First-principles data

Crystal; Theory; Remark; ε(0)
non-crystalline La₀.₅₈Hf₀.₄₂O₁.₇₁; r²SCAN; a learned potential made the glass; 22.268
non-crystalline Si₀.₄₆B₀.₃₁Ti₀.₁₄Al₀.₀₉O₁.₈; r²SCAN; a learned potential made the glass; 4.964
non-crystalline Al₀.₇₃B₀.₁₅Ca₀.₁₂O₁.₄₄; r²SCAN; a learned potential made the glass; 8.373
non-crystalline Si₀.₈₇Li₀.₁₃O₁.₈₀₅; r²SCAN; a learned potential made the glass; 4.432
non-crystalline Si-H-N (35 at.% H and 21 at.% N, balance Si, 2.354 g/cm3); r²SCAN; a learned potential made the glass; 10.212
amorphous B37N32H31 at 2.405 g/cm³; r²SCAN; a learned potential made the glass; 7.020
amorphous Ge37Sb5Se58; r²SCAN; a learned potential made the glass; 14.909
non-crystalline Si₀.₅₄Ca₀.₂₇La₀.₁₉O₁.₆₃₅; r²SCAN; a learned potential made the glass; 9.479
amorphous Hf54Ti22Nb13Al11 oxide; r²SCAN; a learned potential made the glass; 19.694
non-crystalline Ta₀.₆₆Nb₀.₁₈Zr₀.₁₁La₀.₀₅O₂.₃₉₅; r²SCAN; a learned potential made the glass; 19.359
melt-quenched amorphous Y/La-doped SiO₂ (17 cation % Y and 6 cation % La); r²SCAN; a learned potential made the glass; 7.111
amorphous Ta66Ge23Ti11 oxide; r²SCAN; a learned potential made the glass; 17.244
melt-quenched amorphous Ta-Hf-Zr-O (cation ratio Ta:Hf:Zr = 43:32:25); r²SCAN; a learned potential made the glass; 19.321
non-crystalline Si₀.₇₃B₀.₁₆Al₀.₁₁O₁.₈₆₅; r²SCAN; a learned potential made the glass; 3.914
non-crystalline In₀.₁₄Sb₀.₃₄S₀.₅₂; r²SCAN; a learned potential made the glass; 26.066
non-crystalline AlSiOxNy (Al:Si = 89:11, O:N = 55:45); r²SCAN; a learned potential made the glass; 9.471
melt-quenched amorphous Si-La-Zr-P-O (cation ratio Si:La:Zr:P = 70:13:10:7); r²SCAN; a learned potential made the glass; 6.941
non-crystalline Hf₀.₅₉Al₀.₃₄Ti₀.₀₇O₁.₈₃; r²SCAN; a learned potential made the glass; 16.643
amorphous Zr56Nb26Hf18 oxide; r²SCAN; a learned potential made the glass; 22.935
non-crystalline Al₀.₅₈Si₀.₃Hf₀.₁₂O₁.₇₁; r²SCAN; a learned potential made the glass; 8.098
non-crystalline AlHfOxNy (Al:Hf = 55:45, O:N = 54:46); r²SCAN; a learned potential made the glass; 15.897
non-crystalline ZrHfSrOxNy (Zr:Hf:Sr = 52:27:21, O:N = 84:16); r²SCAN; a learned potential made the glass; 19.868
non-crystalline Ta₀.₆₅Zr₀.₂₇Si₀.₀₈O₂.₃₂₅; r²SCAN; a learned potential made the glass; 18.022
non-crystalline Hf₀.₆₅Al₀.₂₈Zr₀.₀₇O₁.₈₆; r²SCAN; a learned potential made the glass; 17.546
amorphous Sn43Ga34Zn23 oxide; r²SCAN; a learned potential made the glass; 12.962
amorphous Hf60Nb26Zr8Ge6 oxide; r²SCAN; a learned potential made the glass; 17.943
amorphous As18Se63Te19; r²SCAN; a learned potential made the glass; 13.527
non-crystalline Ge₀.₁₅As₀.₃Sb₀.₁₃Te₀.₄₂; r²SCAN; a learned potential made the glass; 28.781
non-crystalline Sn₀.₆₄Ga₀.₂Si₀.₁₆O₁.₉; r²SCAN; a learned potential made the glass; 12.075
non-crystalline Al₀.₅₄Y₀.₃₁Si₀.₁₅O₁.₅₇₅; r²SCAN; a learned potential made the glass; 10.559
non-crystalline Al₀.₆₅B₀.₂₄Ge₀.₁₁O₁.₅₅₅; r²SCAN; a learned potential made the glass; 7.262
amorphous Hf50Zr34Al16 oxynitride with 23% N; r²SCAN; a learned potential made the glass; 21.571